At the r²SCAN ΔSCF level, a zinc dopant on a tin site next to a tantalum dopant on a tin site in rutile tin dioxide (charge -1, atom: Ta with 6 O at 1.88 to 2.10 Å, part of the defect) (remark: such values missed their lab check, which had only other elements; the frozen core may make Ta's shifts 10 to 20% too large) shows a core-level Ta 4f binding-energy shift (relative to Ta on Sn's site at charge +1) of -1.20 eV, an initial-state part of the Ta 4f shift (relative to Ta on Sn's site at charge +1) of -1.27 eV and a final-state (screening) part of the Ta 4f shift (relative to Ta on Sn's site at charge +1) of 0.07 eV.

According to LAK ΔSCF on r²SCAN geometries, a Ta atom (bonded to 5 N at 2.04 to 2.31 Å; 2.0 Å from the defect's centre; in the electrode's outer plane) at an O vacancy (2.0 Å into the amorphous Al2O3 from the electrode's outer plane) in a stack of amorphous Al2O3 layer between (001)-oriented TaN electrodes with an additional 4.8 oxygen atoms per square nanometre (remark: atoms' shifts narrowly missed their lab check; one small model of the interface; the stack has a lower, rebuilt form; a lower structure may be missing) has a core-level Ta 4f binding-energy shift (relative to the same atom without the defect) of -0.73 eV.

According to r²SCAN ΔSCF, a Ta atom (bonded to 3 O at 1.99 to 2.12 Å and 5 N at 2.19 to 2.52 Å; bonded to the added O; 0.5 Å outside the electrode's outer plane) at interstitial O (2.2 Å into the amorphous HfO2 from the electrode's outer plane) in a stack of amorphous HfO2 between TaN(001) electrodes with 4.8 more O per nm² (remark: atoms' shifts narrowly missed their lab check; one small model of the interface; the stack has a lower, rebuilt form) has a core-level Ta 4f binding-energy shift (relative to the same atom without the defect) of 0.12 eV.